First-principles data

r²SCAN run on monoclinic AgC2N5 in P21/c finished: number of electrons in occupied 4d states per Ag atom = 9.8, mean energy of the filled silver 4d states measured from the valence band edge = -1.73 eV, number of electrons in occupied 2p states per C atom = 2.2, mean energy of the filled carbon 2p states measured from the valence band edge = -5.61 eV, number of electrons in occupied 2p states per N atom = 3.2, mean energy of the filled nitrogen 2p states measured from the valence band edge = -4.54 eV
r²SCAN run on tetragonal Ba-Y-In compound BaYIn2 in P4/mmm finished: number of electrons in occupied 5p states per Ba atom = 5.9, centroid of the occupied Ba 5p PDOS (E_F = 0) = -14.26 eV, number of electrons in occupied 4d states per Y atom = 2.0, centroid of the occupied Y 4d PDOS (E_F = 0) = -1.99 eV, number of electrons in occupied 5s states per In atom = 1.4, centroid of the occupied In 5s PDOS (E_F = 0) = -5.37 eV